First-principles data

Bi2VSbO8 (I-4) / r²SCAN+D3(BJ) / relative permittivity ε_r (electronic contribution, averaged over directions) 5.919 / directionally averaged long-wavelength refractive index 2.433 / birefringence (n_e − n_o) -0.098